* ScSr2VO6 in P4/mmm: PET-OMat-S (machine-learned potential) lowest zone-center optical phonon frequency (negative if imaginary) -374.3 1/cm
* orthorhombic TiTaSi₂ in Cmmm, no. 65, (010) biaxial strain, ε = +1.6%: DFT (PBE) lowest zone-center optical phonon frequency (negative if imaginary) 43.13 1/cm
* δ-WN, (0001) biaxial strain, ε = +2%: PET-MAD-S 1.6 (machine-learned potential) lowest zone-center optical phonon frequency (negative if imaginary) 382.5 1/cm
* WS₂, atomically thin sheet, +3% uniaxial strain along the shortest lattice vector: MACE-MPA-0 (machine-learned potential) lowest zone-center optical phonon frequency (negative if imaginary) 255.7 1/cm
* tetragonal Sn₃S₂Se in I4/mmm, no. 139, constrained to the Pb₃S₂Se lattice: PET-OMat-S (machine-learned potential) lowest zone-center optical phonon frequency (negative if imaginary) -97.00 1/cm
* InB3Sb4 in P-43m: vdW-DF-cx lowest zone-center optical phonon frequency (negative if imaginary) 70.94 1/cm
* orthorhombic AgCsO in Cmcm, no. 63: PBE+U+D3 lowest zone-center optical phonon frequency (negative if imaginary) 11.97 1/cm
* 1T-NiTe2 in P-3m1: optB88-vdW lowest zone-center optical phonon frequency (negative if imaginary) 93.82 1/cm
* cubic SnZnPt₂ in F4̄3m, no. 216, at 8 gigapascals: rev-vdW-DF2 lowest zone-center optical phonon frequency (negative if imaginary) 92.94 1/cm
* hexagonal ZnSe: DFT (PBEsol) lowest zone-center optical phonon frequency (negative if imaginary) 54.65 1/cm
* Al3PAsSb in P3m1, +2.25% shear strain between [0001] and [11-20]: DFT (r2SCAN) lowest zone-center optical phonon frequency (negative if imaginary) 58.23 1/cm
* orthorhombic Zr₂NbCN₂ in Immm, no. 71: PET-OMat-S (machine-learned potential) lowest zone-center optical phonon frequency (negative if imaginary) 157.3 1/cm
* cubic perovskite SnPbO₃ in Pm3̄m, no. 221, at 6 gigapascals: DFT (PBEsol) lowest zone-center optical phonon frequency (negative if imaginary) -109.3 1/cm
* rhombohedral Ga₅MgP₄ in R3m, no. 160: GFN1-xTB (tight binding) lowest zone-center optical phonon frequency (negative if imaginary) 28.08 1/cm
* cubic HfCuLa₂S₆ in Fm3̄m, no. 225: SevenNet-0 (machine-learned potential) lowest zone-center optical phonon frequency (negative if imaginary) -163.1 1/cm
* tetragonal GaSc₂N₃ in I4/mmm, no. 139, constrained to the Sc₂InN₃ lattice: DFT-LDA lowest zone-center optical phonon frequency (negative if imaginary) -125.8 1/cm
* trigonal In₆PAs₅ in P3m1, no. 156, (0001) biaxial strain, ε = -1.2%: DFT (r2SCAN) lowest zone-center optical phonon frequency (negative if imaginary) 28.81 1/cm
* Pt2CuAl6 in I4/mmm, +0.75% biaxial strain in the (001) plane: MACE-MPA-0 (machine-learned potential) lowest zone-center optical phonon frequency (negative if imaginary) 80.83 1/cm
* trigonal PtTe₂ in P3̄m1, no. 164, (101̄0) biaxial strain, ε = +2%: PBE+D3(BJ) lowest zone-center optical phonon frequency (negative if imaginary) 95.80 1/cm
* rhombohedral AlGaIn₂O₆ in R3, no. 146: DFT (PBE) lowest zone-center optical phonon frequency (negative if imaginary) 132.3 1/cm
* rhombohedral VBiO₃ in R3m, no. 160: SevenNet-0 (machine-learned potential) lowest zone-center optical phonon frequency (negative if imaginary) -41.71 1/cm
* monoclinic PdPtMnFe₉ in Pm, no. 6: PET-OMat-S (machine-learned potential) lowest zone-center optical phonon frequency (negative if imaginary) 75.20 1/cm
* tetragonal LiBaTeF in P4/nmm, no. 129: DFT-LDA lowest zone-center optical phonon frequency (negative if imaginary) 73.27 1/cm, relative permittivity εr (electronic contribution, averaged over directions) 4.943, static refractive index n(0) averaged over directions 2.223, Δn (ne − no) -0.158
* O3-ScNaO₂ in R3̄m, no. 166, +2.4% [0001] uniaxial strain, lateral dimensions fixed: DFT (PBE) lowest zone-center optical phonon frequency (negative if imaginary) 144.5 1/cm